When the gas-phase dissociative electron attachment e⁻ + InMe2(NH2) → InMe2⁻ + NH2 is calculated with PBE0-D3(BJ)//ωB97X-D3(BJ) (remark: not checked against measurements), the thermochemical onset at 0 K is 1.98 eV.